HSE06 on r²SCAN geometries gives an O atom (bonded to 2 In and 2 Zn; 2.98 Å from the defect) at an O vacancy (charge 0; the missing O was bonded to 1 In, 1 Ga and 1 Zn; nearest metals Ga at 1.7 Å, Zn at 1.7 Å, In at 2.2 Å, In at 3.0 Å and Zn at 3.3 Å) in amorphous In-Ga-Zn oxide (In:Ga:Zn = 2:1:3) (remark: such values missed their lab check; a learned potential made the glass) a ¹⁷O quadrupolar coupling constant C_Q of -3.46 MHz.
ωB97M-V//r²SCAN+rVV10 gives the etch reaction ZrO2(s) + 4 CH3COOH(g) → Zr(CH3COO)4(g) + 2 H2O(g) of bulk ZrO2 [P21/c] (remark: only r2SCAN+rVV10 has a lab check's verdict) an overall reaction energy per atom removed of 0.37 eV.
r²SCAN predicts that the Si_Zr-Ca_Zr associate in monoclinic ZrO2 (charge -2, atom: O with 1 Si at 1.62 Å, 1 Zr at 2.02 Å and 1 Ca at 2.32 Å, 1.6 Å from the defect) has a ground-state Bader charge of O of -1.49 e and a shift in the QTAIM atomic charge of O from its value in the defect-free crystal of -0.19 e.
RPBE ΔSCF on r²SCAN+rVV10 geometries predicts that a Ti atom (in C9H21O3Ti; bonded to 3 O, and to N of the surface) of the adsorbed product of the step N-H* + Ti(OiPr)4 → N-Ti(OiPr)3* + iPrOH on TiN(111), with a full layer of NH in the places of the next N (coverage 1.08 per nm²) (remark: its lab check passed, but had no case like this; an idealized termination; its calibration, in a metal, may not carry over; the product may have lower forms; less sure for a transition metal in a compound) has a Ti 2p3/2 binding energy (referenced to the Fermi level, calibrated to one measured line) of 455.98 eV.
HSE06 gives Bi on Ga's site in beta-Ga2O3 [C2/m] (on the Ga site with 6 O neighbours at a mean 2.00 Å, net spin 0 μB at charge +2 and 1 μB at charge +1) (remark: such energies were too low in their lab check) a classical (Franck-Condon) emission energy for radiative electron capture at charge +2 of 0.95 eV and a vertical electron photoionization energy of the defect in charge state +1 of 3.37 eV.
CCSD(T)//ωB97X-D3(BJ) gives the gas-phase dissociative electron attachment e⁻ + Ni(MeCp)(OH) → Ni(OH) + MeCp⁻ (remark: not checked against measurements; spin-contaminated) a thermochemical threshold at 0 K of 2.24 eV.
HSE06 on r²SCAN geometries predicts that a recoiling Al atom in AlF3 (α-AlF3 structure, bonded to 6 F, 176-atom cell at 0 K, kicked along [1 -0.81 -0.19 0.09], 38° from pointing at a bonded neighbour, on a line that passes 1.0 Å from the F atom 3.4 Å ahead, one trajectory after a recoil of 42.8 eV) (remark: not checked against measurements) has a highest potential energy of any trajectory frame, referenced to the ideal crystal of 29.59 eV.
r²SCAN predicts that an O atom (bonded to 3 In and 1 Zn; 3.87 Å from the defect) at interstitial H (charge -1; as H on metal; nearest metals In at 1.8 Å, Zn at 1.9 Å, In at 2.8 Å, Zn at 2.9 Å and In at 2.9 Å) in In-Zn-O in the amorphous phase (In:Zn at. ratio 5:1) (remark: not checked against measurements; a learned potential made the glass; usually not the lowest form at this charge; without the cell's charged background, about 0.2 eV higher per unit of positive charge; with the core hole its sign may differ) has an initial-state contribution to the O 1s binding energy shift from the average over O atoms in the defect-free film of 0.13 eV and an initial-state chemical shift of the O 1s XPS binding energy from the same atom's defect-free value of 0.19 eV.
RPBE//rev-vdW-DF2 predicts that Ta(CH3)3Cl2_ad → Ta(CH3)2Cl2_ad + CH3_ad on Ta-precovered Al3Ta(110) (Al-term., 17.9 Ta_ad/nm²) (1.4 nm² surface supercell) (remark: DFT didn't follow the whole path; further bonds break past the saddle) has an E_TS relative to the gas-phase reactant of -3.17 eV.
In the lab, Co (hcp, P63/mmc) shows a work function of 5 eV. RPBE on rescaled PBEsol geometries predicts that the (6-1-50) surface of Co [P63/mmc] (unreconstructed, terrace ending in a close pair of planes, vicinal to (10-10), second lowest-energy edge termination in PBEsol, whose least coordinated atom is Co with 5 neighbours) (remark: not checked against measurements) has an electron work function of 4.3 eV.
DD-r²SCAN predicts that the Li_i-C_O associate in quartz (SiO2) [P3221] (spin magnetic moments of 2 and 1 μB in charge states +1 and 0, respectively, metastable in charge state 0) (remark: the pair isn't bound at some charges; such values missed their lab check) has a classical (Franck-Condon) emission energy for radiative electron capture at charge +1 of 3.90 eV, a vertical electron photoionization energy of the defect in charge state 0 of 6.66 eV, a photon energy of vertical emission on hole capture at charge 0, if radiative of 3.92 eV and an E_opt (vertical), hole photoionization to the valence band from charge +1 of 6.68 eV.
r²SCAN gives an O vacancy decorated with a single H in a-In-Ga-Sn-Zn-O (In:Ga:Sn:Zn = 2:1:1:2) (q = +1, d(H–Ga) = 1.70 Å, d(H–In) = 1.97, 2.25 Å, nearest H···O = 2.66 Å) (remark: a learned potential made the glass; this method's wavenumbers just missed their lab check) a harmonic ν_max of H of 1515 cm-1 and a Bader charge of the hydrogen atom of -0.50 e.